DFT results

YCo₂GeB [I4mm] was studied in r²SCAN, where its shortest Co–B bond length equals 2.04 angstrom, its shortest Co–Ge bond length equals 2.30 angstrom and its shortest Y–Co bond length equals 2.86 angstrom.

TaVGe [P4/nmm] was studied in r²SCAN, where its closest V–V contact distance equals 2.54 angstrom, its shortest V–Ge bond length equals 2.56 angstrom and its shortest Ta–Ge bond length equals 2.64 angstrom.

Sr₂Zn₃Al₅ [Ibam] was studied in r²SCAN, where its shortest Zn–Al bond length equals 2.58 angstrom and its shortest Sr–Zn bond length equals 3.28 angstrom.

BaLaON [Pca2₁] was studied in r²SCAN, where its shortest La–O bond length equals 2.41 angstrom, its shortest La–N bond length equals 2.42 angstrom and its shortest Ba–O bond length equals 2.62 angstrom.

Sc4Zn3In [R-3m] was studied in r²SCAN, where its shortest Sc–Zn bond length equals 2.82 angstrom and its shortest Sc–In bond length equals 2.98 angstrom.

MgRuF₆ [P3̄1c] was studied in r²SCAN, where its shortest Ru–F bond length equals 1.93 angstrom and its shortest Mg–F bond length equals 1.99 angstrom.

Within r2SCAN+rVV10, Pt2IrO6 [C2/m] is found to have a shortest Ir–O bond length of 2.01 angstrom and a shortest Pt–O bond length of 2.01 angstrom.

Within r2SCAN+rVV10, CaLaPS [R3m] is found to have a shortest La–P bond length of 2.90 angstrom, a shortest Ca–P bond length of 2.94 angstrom and a shortest Ca–S bond length of 2.95 angstrom.

Within r²SCAN, Sc₅P₄O [I4] is found to have a shortest Sc–O bond length of 2.04 angstrom and a shortest Sc–P bond length of 2.59 angstrom.

Li₅PuO₆ [C2/m] was studied in r2SCAN+U, where its shortest Pu–O bond length equals 1.96 angstrom and its shortest Li–O bond length equals 2.09 angstrom.

Within r2SCAN+rVV10, C7H10N6O8 [C2/c] is found to have a shortest H–N bond length of 1.02 angstrom, a shortest H–O bond length of 1.02 angstrom, a shortest C–O bond length of 1.22 angstrom and a shortest C–N bond length of 1.30 angstrom.

Y₂Ni₄RhGe₃ [P4̄m2] was studied in r²SCAN, where its shortest Ni–Ge bond length equals 2.31 angstrom, its shortest Ni–Rh bond length equals 2.43 angstrom and its shortest Y–Ni bond length equals 3.00 angstrom.

Y₂Rh₃Al [R3̄m] was studied in r²SCAN, where its shortest Rh–Al bond length equals 2.53 angstrom and its shortest Y–Rh bond length equals 2.86 angstrom.

YTi4Ru5 [P4/mmm] was studied in r²SCAN, where its shortest Ti–Ru bond length equals 2.60 angstrom and its shortest Y–Ru bond length equals 2.95 angstrom.

Within r2SCAN+U, Ca2ScPuO6 [P21/c] is found to have a shortest Sc–O bond length of 2.10 angstrom, a shortest Pu–O bond length of 2.13 angstrom and a shortest Ca–O bond length of 2.33 angstrom.

Hf₃NbAl₂C₂ [P3m1] was studied in r²SCAN, where its shortest Nb–C bond length equals 2.22 angstrom, its shortest Hf–C bond length equals 2.24 angstrom, its shortest Nb–Al bond length equals 2.89 angstrom and its shortest Hf–Al bond length equals 2.98 angstrom.